First-principles data

With r2SCAN+rVV10, we obtain for the reaction Hf(MeCp)2Me(OMe) → C14H19HfO* + H* (by C-H scission; Hf(MeCp)2Me(OMe) = methoxo(methyl)bis(methylcyclopentadienyl)hafnium) at a full inhibitor layer of (dimethylamino)trimethylsilane (bound by SiMe3(NMe2) → SiC5H14N* + ½ H2; 1.9 per nm²), less one molecule per cell, on Ru(0001) (clean surface) (in-plane cell area 1.57 nm²) (remark: an unconfirmed saddle; other bonds change too; the inhibitors move aside, over an unknown barrier) a q_Bader of the reacting C atom at the transition state of -0.45 e and a q_Bader of the reacting H atom at the transition state of -0.04 e.